Calculated properties

the Pt(111)/w-Al$_{0.67}$Sc$_{0.33}$N(0001)/Pt(111) capacitor in short circuit (8 cation planes thick, ordered alloy with zigzag chains of the rarer cation, fcc Pt strained to fit the film, single domain, with In in place of all the outermost cations at its top interface, polarized away from the top interface, planes counted from the interface that the polarization points away from) was studied in r2SCAN+rVV10 (remark: not checked against measurements; an interface reacted), where its cation ⟨q$_{Bader}$⟩ in cation layer 1 equals 1.25 e, its cation ⟨q$_{Bader}$⟩ in cation layer 2 equals 2.24 e, its cation ⟨q$_{Bader}$⟩ in cation layer 3 equals 2.23 e, its cation ⟨q$_{Bader}$⟩ in cation layer 4 equals 2.23 e, its cation ⟨q$_{Bader}$⟩ in cation layer 5 equals 2.23 e and its cation ⟨q$_{Bader}$⟩ in cation layer 6 equals 2.23 e.

a tetragonal PbZr$_{0.5}$Ti$_{0.5}$O$_{3}$(001) thin film (space group P4mm) with rhodium (001) top and bottom electrodes shorted together (16 cation planes thick, ending in (Zr,Ti)O2 below and PbO above, ordered alloy, fcc Rh strained to fit the film, single domain, polarized away from the top interface, planes counted from the interface that the polarization points away from) was studied in r2SCAN+rVV10 (remark: not checked against measurements; the electrode is strained by up to 6.0%; an interface reacted), where its cation ⟨q$_{Bader}$⟩ in cation layer 1 equals 1.28 e, its cation ⟨q$_{Bader}$⟩ in cation layer 2 equals 2.43 e, its cation ⟨q$_{Bader}$⟩ in cation layer 3 equals 1.39 e, its cation ⟨q$_{Bader}$⟩ in cation layer 4 equals 2.46 e, its cation ⟨q$_{Bader}$⟩ in cation layer 5 equals 1.40 e and its cation ⟨q$_{Bader}$⟩ in cation layer 6 equals 2.46 e.

a shorted capacitor of polar (Pca21) ZrO2 (001) between Au(111) electrodes (8 cation planes thick, fcc Au strained to fit the film, abrupt single-domain model, polarization counted from cubic fluorite, planes counted from the interface that the polarization points away from) was studied in r2SCAN+rVV10 (remark: not checked against measurements; an electrode reconstructed), where its cation ⟨q$_{Bader}$⟩ in cation layer 1 equals 2.62 e, its cation ⟨q$_{Bader}$⟩ in cation layer 2 equals 2.67 e, its cation ⟨q$_{Bader}$⟩ in cation layer 3 equals 2.69 e, its cation ⟨q$_{Bader}$⟩ in cation layer 4 equals 2.69 e, its cation ⟨q$_{Bader}$⟩ in cation layer 5 equals 2.69 e and its cation ⟨q$_{Bader}$⟩ in cation layer 6 equals 2.69 e.

Within r2SCAN+rVV10, a shorted TiN/PbZr$_{0.5}$Ti$_{0.5}$O$_{3}$/TiN ferroelectric capacitor (tetragonal P4mm film, all layers (001)-oriented) (17 cation planes thick, ending in (Zr,Ti)O2, ordered alloy, rock-salt TiN strained to fit the film, abrupt single-domain model, planes counted from the interface that the polarization points away from) (remark: not checked against measurements; the electrode is strained by up to 5.5%) is found to have a cation ⟨q$_{Bader}$⟩ in cation layer 1 of 2.43 e, a cation ⟨q$_{Bader}$⟩ in cation layer 2 of 1.41 e, a cation ⟨q$_{Bader}$⟩ in cation layer 3 of 2.46 e, a cation ⟨q$_{Bader}$⟩ in cation layer 4 of 1.40 e, a cation ⟨q$_{Bader}$⟩ in cation layer 5 of 2.46 e and a cation ⟨q$_{Bader}$⟩ in cation layer 6 of 1.40 e.

Within r2SCAN+rVV10, a short-circuited TiN(111)/Al$_{0.67}$Sc$_{0.33}$N(0001)/TiN(111) capacitor with a wurtzite film and Ti-terminated electrodes (8 cation planes thick, ordered alloy with zigzag chains of the rarer cation, rock-salt TiN strained to fit the film, abrupt single-domain model, polarized from bottom to top, with one N moved from the film's outermost layer into the electrode at the top interface, one per 55 Å², neutral cell, planes counted from the interface that the polarization points away from) (remark: not checked against measurements; the electrode is strained by up to 5.6%) is found to have a cation ⟨q$_{Bader}$⟩ in cation layer 1 of 2.15 e, a cation ⟨q$_{Bader}$⟩ in cation layer 2 of 2.23 e, a cation ⟨q$_{Bader}$⟩ in cation layer 3 of 2.23 e, a cation ⟨q$_{Bader}$⟩ in cation layer 4 of 2.23 e, a cation ⟨q$_{Bader}$⟩ in cation layer 5 of 2.23 e and a cation ⟨q$_{Bader}$⟩ in cation layer 6 of 2.23 e.

a wurtzite Al$_{0.67}$Sc$_{0.33}$N(0001) capacitor with Ru(0001) electrodes under short-circuit boundary conditions (8 cation planes thick, ordered alloy with zigzag chains of the rarer cation, hcp Ru strained to fit the film, abrupt single-domain model, with 1 N added for each outermost cation at its top interface, polarized away from the top interface, planes counted from the interface that the polarization points away from) was studied in r2SCAN+rVV10 (remark: not checked against measurements), where its cation ⟨q$_{Bader}$⟩ in cation layer 1 equals 2.23 e, its cation ⟨q$_{Bader}$⟩ in cation layer 2 equals 2.23 e, its cation ⟨q$_{Bader}$⟩ in cation layer 3 equals 2.23 e, its cation ⟨q$_{Bader}$⟩ in cation layer 4 equals 2.23 e, its cation ⟨q$_{Bader}$⟩ in cation layer 5 equals 2.23 e and its cation ⟨q$_{Bader}$⟩ in cation layer 6 equals 2.23 e.

Within r2SCAN+rVV10, an MFM capacitor at V = 0 (film: Pca21 HfO$_{2}$ (001), both electrodes: Mo (110)) (8 cation planes thick, bcc Mo strained to fit the film, abrupt single-domain model, polarization counted from cubic fluorite, with 1 O added for each outermost cation at its top interface, polarized away from the top interface, planes counted from the interface that the polarization points away from) (remark: not checked against measurements) is found to have a cation ⟨q$_{Bader}$⟩ in cation layer 1 of 2.64 e, a cation ⟨q$_{Bader}$⟩ in cation layer 2 of 2.66 e, a cation ⟨q$_{Bader}$⟩ in cation layer 3 of 2.66 e, a cation ⟨q$_{Bader}$⟩ in cation layer 4 of 2.66 e, a cation ⟨q$_{Bader}$⟩ in cation layer 5 of 2.66 e and a cation ⟨q$_{Bader}$⟩ in cation layer 6 of 2.66 e.

Within r2SCAN+rVV10, a shorted capacitor of polar (Pca21) Hf0.5Zr0.5O2 (001) between Mo(110) electrodes (8 cation planes thick, ordered alloy, bcc Mo strained to fit the film, abrupt single-domain model, polarization counted from cubic fluorite, polarized from bottom to top, with one added O atom between cation planes 4 and 5 from the bottom, one per 79 Å², neutral cell, planes counted from the interface that the polarization points away from) (remark: not checked against measurements) is found to have a cation ⟨q$_{Bader}$⟩ in cation layer 1 of 2.44 e, a cation ⟨q$_{Bader}$⟩ in cation layer 2 of 2.67 e, a cation ⟨q$_{Bader}$⟩ in cation layer 3 of 2.67 e, a cation ⟨q$_{Bader}$⟩ in cation layer 4 of 2.67 e, a cation ⟨q$_{Bader}$⟩ in cation layer 5 of 2.67 e and a cation ⟨q$_{Bader}$⟩ in cation layer 6 of 2.67 e.